Simulation summary

formula  symmetry  theory  remark  Hg₂OS–Hg₂OTe mixing energy (Cm endmembers as reference) [meV/atom]
Hg₄O₂TeS  Cm  DFT-PBEsol  doubtful: the cell and its end members may not have kept one structure  -2.564